[r2SCAN] Fe2RuIr9 (No. 123), 193Ir Mössbauer spectrum: average Mössbauer isomer shift (IS) referenced to iridium metal = 0.39 mm/s